Simulation summary

Calculations on cubic Cs2NaCrF6 [Fm-3m] with TM yield a highest spin moment of any atom of 2.786 Bohr magnetons.
With HSE03, we obtain for orthorhombic Ge5Si4C [Imm2] an average DOS within approximately ±0.4 eV of the Fermi level of 0.033 states/eV per atom.
Calculations on trigonal ordered Ta1.5Nb0.5CN [P3m1] with AM05 yield an average DOS within approximately ±0.4 eV of the Fermi level of 0.582 states/eV per atom.
Calculations on tetragonal Mg2ZnO3 [P4_2/mmc] with hybrid DFT (HSE06) yield a theoretical max. energy gap near EF of 3.726 eV and a theoretical energy gap between occupied and unoccupied states of 3.726 eV.
With DFT (PBEsol), we obtain for tetragonal MgSc3Ru2 [P4/mmm] an enthalpy of formation of -0.44 eV/atom.
Calculations on the (010) facet of orthorhombic VW2GeSi5 [Fmm2] (6.8 Å thin film) with hybrid DFT (HSE06) yield a work function of 4.46 eV.
With MS0, we obtain for a N-on-O substitution (N_{O}) (site 2 of 4) in triclinic Cs2Li2TiO4 [P-1] (sublattice concentration 1/16) (remark: doubtful: it includes the strain energy of another functional's geometry) a substitution energy of 5.21 eV.
With DFT (PBEsol), we obtain for the (10-10) surface of AuCu2InSn4 [P-3m1] (11.3 Å film) a specific surface energy of 0.66 J/m^2.
With optB88-vdW, we obtain for the (010) facet of monoclinic KHO [P2_1/c] (3.9 Å thin film) an electron affinity χ of 0.51 eV.
With DFT (r2SCAN), we obtain for tetragonal Sr4Li3AgTe4F4 [I-42m] a me* of 0.35 m₀.
Calculations on tetragonal Zr8Au [I4/mmm] with MACE-MPA-0 (machine-learned potential) (remark: doubtful: it relaxed to a cell whose proportions differ from the given one's by over 8%) yield an average volume per atom of 22.3 A^3/atom.
Calculations on Tl2ReCl6 [Fm-3m] with hybrid DFT (HSE06) (remark: not the ground state) yield a theoretical max. energy gap near EF of 2.596 eV, a theoretical energy gap between occupied and unoccupied states of 2.596 eV and a highest spin moment of any atom of 2.593 Bohr magnetons.
Calculations on the (100) surface of Fr5Br4I [Immm] (7.9 Å film) with r2SCAN+D3(BJ) yield a theoretical electronic band gap of 3.82 eV.
With DFT (PBEsol), we obtain for monoclinic In4As3PS4 [Cm] an average volume per atom of 21.0 A^3/atom.
With r2SCAN+SOC, we obtain for monoclinic RbNaZnS2 [C2/c] a me* of 0.28 m₀.
With DFT (r2SCAN), we obtain for the (10-10) facet of hexagonal Mg6ZnIn2 [P-62m] (21.0 Å thin film) a mean NN distance of 2.883 angstrom, a slab thickness between the outermost nuclei of 19.02 angstrom and a minimum distance between any two atoms of 2.759 angstrom.